{"compound": "BaSiF6", "space_group": "Fm-3m, cubic", "method": "vdW-DF-cx", "average electron effective mass [m_0]": 0.49}
{"compound": "MgCu2Sn2", "space_group": "C2/m, monoclinic", "method": "DFT-HSE06", "remark": "without LO-TO splitting", "highest phonon wavenumber at q = 0 (without LO–TO splitting) [1/cm]": 212}
{"compound": "MgBeGe2P4", "space_group": "I-4, tetragonal", "method": "DD-PBE0", "calculated band gap Eg [eV]": 1.80}
{"compound": "Ti8Ni2AgPd", "space_group": "I4/mmm, tetragonal", "method": "MACE-MPA-0 (machine-learned potential)", "bulk modulus B0 [GPa]": 139}
{"compound": "ScLiS2", "space_group": "P3m1", "method": "DFT-PBEsol", "ΔHf [eV per atom]": -1.80}
{"compound": "ordered GeS0.5Se1.5", "space_group": "Cm, monoclinic", "system": "biaxially strained by -1.2% in the (001) plane", "method": "r2SCAN+D3(BJ)", "longest Ge bond length in the first coordination shell [angstrom]": 2.362, "ε⊥ (normal to the (001) plane) [%]": 0.473}
{"compound": "NiAl4", "space_group": "I4/mmm", "method": "MS1", "ΔHf [eV per atom]": -0.28}
{"compound": "ordered In0.25Ga0.75N", "space_group": "Pmm2, orthorhombic", "system": "P = 8 GPa", "method": "PBEsol on HSE06 bands+SOC", "isotropic average of the electron mobility at T = 300 K [cm² V⁻¹ s⁻¹]": 1718}
{"compound": "MgTaNi2", "space_group": "Fm-3m, cubic", "method": "DFT-PBEsol", "calculated band gap Eg [eV]": 0.00}
{"compound": "Hf2Mo3Pt", "space_group": "R-3m", "method": "DFT-PBEsol", "V/N [Å³ per atom]": 17.3}
{"compound": "CoC2N2S2", "space_group": "P-1, triclinic", "method": "rVV10", "ΔHf [eV per atom]": 0.06, "experiment": "CoC2N2S2 (C2/m): formation enthalpy = 24.2 kcal/mol, or 0.15 eV/atom (298 K, thiocyanate)"}
{"compound": "CaRe2O8", "space_group": "P-3m1", "method": "PET-OMat-S+D3(BJ) (machine-learned potential)", "V/N [Å³ per atom]": 16.3}
{"compound": "MgZn7S5Se3", "space_group": "P3m1", "method": "DFT-HSE06", "calculated band gap Eg [eV]": 2.69}
{"compound": "ordered Sr0.5Ca0.5Te", "space_group": "R3m, rhombohedral", "method": "DD-RSH-CAM", "calculated direct gap Eg,dir [eV]": 3.401}
{"compound": "In4AlAs2NSb2", "space_group": "Cm", "method": "DFT-r2SCAN", "ΔHf [eV per atom]": -0.17}
{"compound": "VTa4", "space_group": "R-3m, rhombohedral", "method": "DFT-PBEsol", "electron-phonon resistivity at 300 K [uOhm cm]": 22.6}